[transition-state theory on optB88-vdW//r²SCAN+rVV10] bare W(110) surface, reaction Mo(cht)(CO)3 → Mo(cht)(CO)2* + CO* (Mo(cht)(CO)3 = tricarbonyl(cycloheptatriene)molybdenum) at a full inhibitor layer of aniline (bound by aniline → C6H6N* + ½ H2; 2.7 per nm²), 1.48 nm² cell, gas at 10 Pa (remark: not checked against measurements; from a constrained structure, not a true saddle; the product can fall back, so it assumes a further step that takes 1 s; with estimated vibrations): log10(net TOF / s⁻¹) at 150 °C, without competing reactions = 2.5, log10(net TOF / s⁻¹) at 250 °C, without competing reactions = -1.4, log10(net TOF / s⁻¹) at 350 °C, without competing reactions = -4.1
[transition-state theory on ωB97M-V//r²SCAN+rVV10] OH-terminated monoclinic HfO2(-111) (2.3 terminal and 2.3 bridging OH nm⁻²), reaction [C4H9S]* + HfCl4 → Cl* + [C4H9S]HfCl3* at a full inhibitor layer of butanethiol (bound by BuSH + OH* → C4H9S* + H2O; 3.8 per nm²), 1.31 nm² cell, gas at 10 Pa (remark: not checked against measurements; from a constrained structure, not a true saddle; the top may be a constrained point on the way into the layer; the top of the way in, as none of the reaction's own was located; with estimated vibrations): Arrhenius activation energy for reaction from the adsorbed state (250 °C) = 0.80 eV, base-10 logarithm of the unimolecular rate constant from the adsorbed state in s⁻¹ at 250 °C = 6.3, log10 of the forward rate per site in s⁻¹ at 250 °C, ignoring the reverse reaction = 3.1
[transition-state theory on r²SCAN+rVV10] bare TiN(100) surface, reaction Mn(EtCp)2 → Mn(EtCp)* + EtCp* (Mn(EtCp)2 = bis(ethylcyclopentadienyl)manganese), 1.16 nm² cell, gas at 10 Pa (remark: this method missed its lab check on sticking probabilities; a higher saddle may lie on the way; a lower path may exist; a structure isn't fully relaxed; crowded by its periodic images): base-10 logarithm of the reverse rate coefficient in s⁻¹ at 250 °C = 5.0
[r²SCAN+rVV10] H/Ge(100)-(2×1) at one H per dimer atom, SiCl4 adsorbed, 1.28 nm² cell: adsorption-induced dipole moment per cell, positive if its positive end points away from the surface = 0.02 e Å, zero-point energy (ZPE) contribution to the adsorption energy = 0.01 eV, molar entropy of adsorption (harmonic) at 250 °C and 1 bar = -146 J/(mol K)
[r²SCAN+rVV10] amorphous WO3 with 4.1 OH per nm² (a model of tungsten's native oxide), reaction O-H* + Ru(EtCp)(dmpd) → O-Ru(EtCp)* + Hdmpd (Ru(EtCp)(dmpd) = (2,4-dimethylpentadienyl)(ethylcyclopentadienyl)ruthenium), 1.46 nm² cell (remark: one patch of a glass that a learned potential made): Ru-O distance of the bond formed in the reaction, in the product geometry = 2.02 Å
[transition-state theory on r²SCAN+rVV10] Co native oxide surface model: wurtzite CoO(0001), 5.7 OH/nm², all bridging, reaction Ru(tmm)(CO)3 → Ru(tmm)(CO)2* + CO (Ru(tmm)(CO)3 = tricarbonyl(trimethylenemethane)ruthenium) at a full inhibitor layer of 3-hexyne (bound by hexyne + H* → C6H11*; 2.8 per nm²), 1.40 nm² cell, gas at 10 Pa (remark: not checked against measurements; from a constrained structure, not a true saddle; the final products' energy is unknown; with estimated vibrations): log10(net TOF / s⁻¹) at 150 °C, without competing reactions = -47.9, log10(net TOF / s⁻¹) at 250 °C, without competing reactions = -38.9, log10(net TOF / s⁻¹) at 350 °C, without competing reactions = -32.7
[r²SCAN+rVV10] amorphous SiO2 with 4.1 OH per nm², carrying the product of O-H* + Ru(cymene)(chd) → O-Ru(cymene)(chd·H)*, reaction Ru(cymene)(chd·H)* + H2 → RuH(cymene)(chd·H)* + H* (with that H on an atom that held the fragment), 1.45 nm² cell (remark: one patch of a glass that a learned potential made; the precursor's own reaction is doubtful; the slab has a lower form): d_TS(H–O) of the bond formed in the reaction = 1.76 Å, d_TS(Ru–H) of the bond formed in the reaction = 2.24 Å, H-H distance at the transition state, for a bond that the reaction breaks = 0.78 Å, lower bound on the saddle-point imaginary frequency = 345 cm⁻¹
[RPBE//r²SCAN+rVV10] bare Cu(100) surface, reaction C4H9S* → C4H9* + S* at a full inhibitor layer of butanethiol (bound by BuSH → C4H9S* + ½ H2; 5.9 per nm²), 1.01 nm² cell (remark: r2SCAN+rVV10 missed its lab check on layers' densities and losses): activation barrier = 0.79 eV
[transition-state theory on optB88-vdW//r²SCAN+rVV10] 0.25 ML O(hcp)/Ru(0001) in the (2×2) phase, reaction MoO2Cl2 → MoO2Cl* + Cl* at a full inhibitor layer of aniline (bound by aniline → C6H6N* + ½ H2; 4.0 per nm²), 1.76 nm² cell, gas at 10 Pa (remark: not checked against measurements; from a constrained structure, not a true saddle; the inhibitors move aside, over an unknown barrier; the product can fall back, so it assumes a further step that takes 1 s; the top may be a constrained point on the way into the layer; with estimated vibrations): log10(net TOF / s⁻¹) at 250 °C, without competing reactions = -16.5, log10(net TOF / s⁻¹) at 400 °C, without competing reactions = -15.8, log10(net TOF / s⁻¹) at 550 °C, without competing reactions = -15.3
[transition-state theory on rev-vdW-DF2//r²SCAN+rVV10 (no better than guessing on published processes)] disordered RuO2 layer on Ru(0001), with 3.8 OH per nm² (a model of ruthenium's native oxide) versus amorphous SiO2 with 4.1 OH per nm², initial uptake of pentakis(dimethylamido)tantalum with no inhibitor, precursor at 10 Pa (remark: this method missed its lab check on sticking probabilities; first steps on ideal surfaces, not a film's selectivity; one patch of a glass that a learned potential made; the slab has a lower form; this approach missed its lab check on selectivity; uptake on oxidised Ru may be too high): decades of uptake selectivity, oxidised Ru over SiO2, at 150 °C = 0.0, decades of uptake selectivity, oxidised Ru over SiO2, at 250 °C = 0.0, decades of uptake selectivity, oxidised Ru over SiO2, at 350 °C = 0.0
[optB88-vdW//r²SCAN+rVV10] bare Rh(111), tetrakis(dimethylamido)hafnium adsorbed on a full inhibitor layer of butanethiol (bound by BuSH → C4H9S* + ½ H2; 7.0 per nm²), 0.99 nm² cell (remark: not checked against measurements; its electronic state is in doubt; r2SCAN+rVV10's magnetism here may be an artefact): E_ads of the molecule (negative = bound) = -0.74 eV
[rev-vdW-DF2//r²SCAN+rVV10] amorphous Si3N4 with 4.3×10¹⁴ cm⁻² NH2 and 4.3×10¹⁴ cm⁻² NH, tris(acetylacetonato)rhodium adsorbed, 2.33 nm² cell (remark: not checked against measurements; one patch of a glass that a learned potential made; the slab has a lower form): E_ads of the molecule (negative = bound) = -0.93 eV
[r²SCAN+rVV10] H-passivated 4H-SiC(0001) with one H atom per top-layer Si, reaction Si-H* + Hf(MeCp)2Me(OMe) → Si-Me* + HfH(MeCp)2(OMe) (Hf(MeCp)2Me(OMe) = methoxo(methyl)bis(methylcyclopentadienyl)hafnium), 0.98 nm² cell (remark: on the hexagonally stacked one of this polytype's two terraces): Si-C distance of the bond formed in the reaction, in the product geometry = 1.87 Å
[rev-vdW-DF2//r²SCAN+rVV10] (0001)-oriented wurtzite ZnO with a hydroxyl-terminated surface carrying 5.6 bridged OH groups/nm², reaction O-H* + Ru(dmbd)(CO)3 → O-Ru(CO)3(dmbd·H)* (Ru(dmbd)(CO)3 = tricarbonyl(2,3-dimethylbutadiene)ruthenium), 1.08 nm² cell (remark: r2SCAN+rVV10 missed its lab check on barriers; a lower path may exist; the polar slab has an unscreened field): transition-state level, with the zero of energy at the separated reactants = 1.07 eV
[transition-state theory on optB88-vdW//r²SCAN+rVV10] bare NiSi(010) slab cut from the Pnma cell with b as its shortest edge, reaction [C6H5N]H* + Hf(NMe2)4 → [C6H5N]Hf(NMe2)3* + HNMe2 (Hf(NMe2)4 = tetrakis(dimethylamido)hafnium) at a full inhibitor layer of aniline (bound by aniline → C6H6N* + H*; 2.7 per nm²), 1.13 nm² cell, gas at 10 Pa (remark: not checked against measurements; an unconfirmed saddle; other bonds change too; the slab has a lower form; with estimated vibrations): Arrhenius activation energy for reaction from the adsorbed state (250 °C) = 1.35 eV, base-10 logarithm of the unimolecular rate constant from the adsorbed state in s⁻¹ at 250 °C = -4.7, base-10 logarithm of the reverse rate coefficient in s⁻¹ at 250 °C = 4.0, log10 of the reactive uptake coefficient at 250 °C = -12.2
[transition-state theory on rev-vdW-DF2//r²SCAN+rVV10] bare Mo(110), reaction AlCl3 → AlCl2* + Cl* at a full inhibitor layer of aniline (bound by aniline → C6H6N* + ½ H2; 2.6 per nm²), 1.54 nm² cell, gas at 10 Pa (remark: not checked against measurements; the inhibitors move aside, over an unknown barrier; the product can fall back, so it assumes a further step that takes 1 s; with estimated vibrations): log10(net TOF / s⁻¹) at 150 °C, without competing reactions = -16.8, log10(net TOF / s⁻¹) at 250 °C, without competing reactions = -13.6, log10(net TOF / s⁻¹) at 350 °C, without competing reactions = -11.9